DFT results

When Rb3NbSe3Te in Cm (Cm order with 53% unlike pairs) is calculated with hybrid DFT (HSE06), the calculated band gap is 2.62 eV.